[r²SCAN+U+rVV10] MgV2O5 (Cmcm, No. 63): maximum local magnetic moment = 0.70 Bohr magnetons, Js = 0.00 T, min(E_non-FM) − EFM = -3 meV per magnetic atom
[r2SCAN] TcGa2Al (P42/mnm, No. 136) (remark: the magnetic order is undecided): maximum local magnetic moment = 0.44 Bohr magnetons, Js = 0.13 T, magnitude of the spin polarisation of the Fermi-level density of states = 10 %, min(E_non-FM) − EFM = 2 meV per magnetic atom
[r2SCAN] IrO2 (I4/m): maximum local magnetic moment = 0.27 Bohr magnetons, Js = 0.00 T, min(E_non-FM) − EFM = -6 meV per magnetic atom
[r2SCAN] Lu2Hf2N (P-3m1, No. 164) (remark: the magnetic order is undecided): maximum local magnetic moment = 0.21 Bohr magnetons, Js = 0.12 T, magnitude of the spin polarisation of the Fermi-level density of states = 13 %, min(E_non-FM) − EFM = 2 meV per magnetic atom
[HSE06] BaVO3 (P4/mbm, No. 127): maximum local magnetic moment = 0.77 Bohr magnetons, Js = 0.00 T, min(E_non-FM) − EFM = -37 meV per magnetic atom
[r2SCAN] Cr2(TeO3)3 (P-3c1, No. 165) (remark: the magnetic order is undecided): maximum local magnetic moment = 2.38 Bohr magnetons, Js = 0.00 T, min(E_non-FM) − EFM = -17 meV per magnetic atom
[r2SCAN] VFeB6 (P63/mmc, No. 194): maximum local magnetic moment = 2.28 Bohr magnetons, Js = 0.00 T, magnitude of the spin polarisation of the Fermi-level density of states = 0.00 %, min(E_non-FM) − EFM = -107 meV per magnetic atom
[r2SCAN] ThMnCu4 (F-43m): maximum local magnetic moment = 4.14 Bohr magnetons, Js = 0.00 T, magnitude of the spin polarisation of the Fermi-level density of states = 0.00 %, min(E_non-FM) − EFM = -8.6 meV per magnetic atom
[r2SCAN] CsMn3WSi8O24 (P2, No. 3) (remark: the magnetic order is undecided): maximum local magnetic moment = 4.08 Bohr magnetons, Js = 0.09 T, min(E_non-FM) − EFM = -60 meV per magnetic atom
[r2SCAN] TcFeAl2 (Fm-3m, No. 225): maximum local magnetic moment = 2.33 Bohr magnetons, Js = 0.00 T, magnitude of the spin polarisation of the Fermi-level density of states = 0.00 %, min(E_non-FM) − EFM = -32 meV per magnetic atom
[r2SCAN] BaCoGa6 (P4/mmm, No. 123): maximum local magnetic moment = 1.43 Bohr magnetons, Js = 0.00 T, magnitude of the spin polarisation of the Fermi-level density of states = 0.00 %
[r2SCAN] V3Ni10Ga (C2/m, No. 12) (remark: the magnetic order is undecided): maximum local magnetic moment = 0.47 Bohr magnetons, Js = 0.00 T, magnitude of the spin polarisation of the Fermi-level density of states = 0.00 %
[r²SCAN+rVV10] LiV2Te3 (P6322, No. 182): maximum local magnetic moment = 2.50 Bohr magnetons, Js = 0.43 T, magnitude of the spin polarisation of the Fermi-level density of states = 92 %, min(E_non-FM) − EFM = 17 meV per magnetic atom
[r2SCAN] Sc2Hf2ZrSi3 (P4/mbm, No. 127) (remark: the magnetic order is undecided): maximum local magnetic moment = 0.60 Bohr magnetons, Js = 0.18 T, magnitude of the spin polarisation of the Fermi-level density of states = 16 %
[r²SCAN+U+rVV10] Ni4(NO2)(NO3)7 (P1): maximum local magnetic moment = 1.70 Bohr magnetons, Js = 0.00 T, min(E_non-FM) − EFM = -2 meV per magnetic atom
[r²SCAN+rVV10] GdCuHg10Se4S8 (P1, No. 1) (remark: the magnetic order is undecided): maximum local magnetic moment = 6.97 Bohr magnetons, Js = 0.13 T, min(E_non-FM) − EFM = 0.0 meV per magnetic atom
[r²SCAN+rVV10] GdAg16In14GaSe16S16 (P1, No. 1) (remark: the magnetic order is undecided): maximum local magnetic moment = 6.97 Bohr magnetons, Js = 0.05 T, min(E_non-FM) − EFM = 0.0 meV per magnetic atom
[r2SCAN] Cu3Ta6WO19 (P63/m, No. 176): maximum local magnetic moment = 0.44 Bohr magnetons, Js = 0.00 T, min(E_non-FM) − EFM = -4 meV per magnetic atom
[r²SCAN+rVV10] TaNbS4 (P-6m2, No. 187) (remark: the magnetic order is undecided): maximum local magnetic moment = 0.44 Bohr magnetons, Js = 0.15 T, magnitude of the spin polarisation of the Fermi-level density of states = 58 %, min(E_non-FM) − EFM = 2 meV per magnetic atom
[PBEsol] K2Pt3Bi3 (P63/mcm, No. 193) (remark: the magnetic order is undecided): maximum local magnetic moment = 0.21 Bohr magnetons, Js = 0.00 T, magnitude of the spin polarisation of the Fermi-level density of states = 0.00 %, min(E_non-FM) − EFM = -2 meV per magnetic atom
[r²SCAN+rVV10] Ag3Br4 (R-3m, No. 166) (remark: the magnetic order is undecided): maximum local magnetic moment = 0.13 Bohr magnetons, Js = 0.05 T, magnitude of the spin polarisation of the Fermi-level density of states = 37 %, min(E_non-FM) − EFM = 1 meV per magnetic atom
[r²SCAN+U+rVV10] Na2Co5O10 (P-1, No. 2): maximum local magnetic moment = 1.04 Bohr magnetons, Js = 0.00 T, min(E_non-FM) − EFM = -17.5 meV per magnetic atom
[r2SCAN] Eu4ZrN4 (R-3m, No. 166): maximum local magnetic moment = 6.47 Bohr magnetons, Js = 0.00 T, magnitude of the spin polarisation of the Fermi-level density of states = 0.00 %, min(E_non-FM) − EFM = -11 meV per magnetic atom
[r2SCAN] CoIr2 (P63/mmc, No. 194): maximum local magnetic moment = 2.15 Bohr magnetons, Js = 0.00 T, magnitude of the spin polarisation of the Fermi-level density of states = 0.00 %, min(E_non-FM) − EFM = -14 meV per magnetic atom
[r2SCAN] KYbP2O7·2H2O (P21/c, No. 14) (remark: the magnetic order is undecided): maximum local magnetic moment = 0.96 Bohr magnetons, Js = 0.06 T, min(E_non-FM) − EFM = 0.0 meV per magnetic atom
[r²SCAN+U+rVV10] Co5O8 (P-3m1, No. 164) (remark: the magnetic order is undecided): maximum local magnetic moment = 2.44 Bohr magnetons, Js = 0.16 T
[r2SCAN] HfZrCuZn2Al (Cm, No. 8): maximum local magnetic moment = 0.67 Bohr magnetons, Js = 0.25 T, magnitude of the spin polarisation of the Fermi-level density of states = 3 %, min(E_non-FM) − EFM = 17 meV per magnetic atom
[r2SCAN] NaMn3Si3 (P63/m, No. 176) (remark: the magnetic order is undecided): maximum local magnetic moment = 3.23 Bohr magnetons, Js = 1.07 T, magnitude of the spin polarisation of the Fermi-level density of states = 14 %, min(E_non-FM) − EFM = 1 meV per magnetic atom
[r²SCAN+U+rVV10] Ag2MnTeO6 (R3, No. 146): maximum local magnetic moment = 2.68 Bohr magnetons, Js = 0.28 T, min(E_non-FM) − EFM = 1.5 meV per magnetic atom
[r2SCAN] BaRuO4 (Pna21, No. 33): maximum local magnetic moment = 0.79 Bohr magnetons, Js = 0.00 T, min(E_non-FM) − EFM = -6 meV per magnetic atom
[r2SCAN] Sc2Ti3C4 (C2/m, No. 12) (remark: the magnetic order is undecided): maximum local magnetic moment = 0.03 Bohr magnetons, Js = 0.04 T, magnitude of the spin polarisation of the Fermi-level density of states = 48 %
[r2SCAN] Fe2Rh3Al (P-3m1, No. 164): maximum local magnetic moment = 3.41 Bohr magnetons, Js = 1.30 T, magnitude of the spin polarisation of the Fermi-level density of states = 77 %, min(E_non-FM) − EFM = 6 meV per magnetic atom